TaScBa2O6 (P4/mmm, No. 123), uniaxially strained by -1.5% along [001], zero transverse strain
functional: PBEsol
average nearest-neighbour interatomic distance: 2.155 Å
minimum first-shell distance around O: 1.934 Å
longest O–X distance (X = first-shell neighbor): 2.143 Å

BiY2C2 (I4/mmm, No. 139), with the lattice vectors of Y2BiO2
functional: r2SCAN
average nearest-neighbour interatomic distance: 2.563 Å
mean bond length between the C site and its 4 nearest neighbours: 2.352 Å

BiIrLaO6 (P-31c, No. 163), with the lattice vectors of LaIrSbO6
functional: r2SCAN
average nearest-neighbour interatomic distance: 2.032 Å
mean bond length between the Bi site and its 6 nearest neighbours: 2.133 Å

Tl3K3H4F2 (C2, No. 5), with the lattice vectors of Cs3K3H4F2
functional: r2SCAN
average nearest-neighbour interatomic distance: 2.274 Å
mean bond length between the Tl site and its 6 nearest neighbours: 3.003 Å

TiO2(B), under +6.75% shear between [001] and [010]
functional: HSE06
average nearest-neighbour interatomic distance: 1.842 Å
minimum first-shell distance around Ti: 1.754 Å
longest Ti–X distance (X = first-shell neighbor): 2.120 Å

InAgPd2Sc4 (R-3m, No. 166), +1% biaxial (11-20) strain at constant perpendicular cell length
functional: r2SCAN
average nearest-neighbour interatomic distance: 2.906 Å
minimum first-shell distance around Sc: 2.879 Å
longest Sc–X distance (X = first-shell neighbor): 3.400 Å

Ag6GeSO8 (I41/amd), +1.5% shear strain between [100] and [001]
functional: r2SCAN
average nearest-neighbour interatomic distance: 1.860 Å
minimum first-shell distance around S: 1.481 Å
longest S–X distance (X = first-shell neighbor): 1.483 Å

Au2NiSn (R3m), +3.6% shear strain between [1-100] and [0001]
functional: r2SCAN
average nearest-neighbour interatomic distance: 2.571 Å
minimum first-shell distance around Au: 2.589 Å
longest Au–X distance (X = first-shell neighbor): 3.007 Å

TiHf2S4Se2 (Cm, No. 8), +1% biaxial (001) strain at constant perpendicular cell length
functional: HSE06+D3
average nearest-neighbour interatomic distance: 2.502 Å
minimum first-shell distance around Ti: 2.437 Å
longest Ti–X distance (X = first-shell neighbor): 2.539 Å

Pd5Fe2 (C2/c, No. 15), uniaxially strained by -2.4% along [010], zero transverse strain
functional: PBEsol
average nearest-neighbour interatomic distance: 2.602 Å
minimum first-shell distance around Pd: 2.592 Å
longest Pd–X distance (X = first-shell neighbor): 2.915 Å

CdGa2Te4 (P-42m), on the lattice of MgGa2Te4
functional: r2SCAN
average nearest-neighbour interatomic distance: 2.677 Å
mean bond length between the Cd site and its 4 nearest neighbours: 2.810 Å

Mn2La2O5 (Pbam, No. 55), with the lattice vectors of La2Cu2O5
functional: r2SCAN
average nearest-neighbour interatomic distance: 2.071 Å
mean bond length between the Mn site and its 4 nearest neighbours: 1.962 Å